Calculated properties

Sn2Cu3Ni6Sb (P-3m1)
functional: DFT-PBEsol
density of states within about 0.4 eV of the Fermi energy: 0.548 states/eV per atom

Cd6Se4TeS (C222)
functional: Stillinger-Weber (force field)
aggregate shear-wave velocity VS: 2.308 km/s
θD from the mean sound velocity: 251.0 K

Ni2Mo (I4/mmm)
functional: DFT-HSE06
remark: doubtful: it includes the strain energy of another functional's geometry
E_f: 0.16 eV atom⁻¹

IrSrBN(100) surface (P4/nmm), 9.4 Å film
functional: DFT-HSE06
electron work function: 3.73 eV

Bi2Ba5O2 (C2/m)
functional: DFT-PBEsol
direction-averaged hole mass mh (harmonic mean): 0.978 mₑ
Voigt–Reuss–Hill shear modulus: 12.39 GPa
Hill-averaged Young's modulus: 32.50 GPa
ν_VRH: 0.311
isotropic aggregate VP: 2.686 km/s

SnNi2As(001) surface (Pmmn), 6.5 Å film
functional: DFT-HSE06
theoretical bandgap: 0.00 eV

Mo4WNb2 (Fmm2)
functional: PET-OMAD-S (machine-learned potential)
V/N: 15.9 Å³/atom

Sn3CdMg2O6 (Cm), neutral oxygen vacancy (site 3 of 3), 48-atom cell
functional: HISS
theoretical largest energy gap near the Fermi level: 1.923 eV
theoretical energy gap between occupied and unoccupied states: 1.923 eV